First-principles data

formula; space group; theory; remark; energy of mixing from Ba3Sr3Pb2O2 and Ba3Sr3Pb2S2 in the P-4m2 structure [meV/atom]
Ba₆Sr₆Pb₄SO₃; Fmm2; PBE; doubtful: the cell and its end members may not have kept one structure; 3.504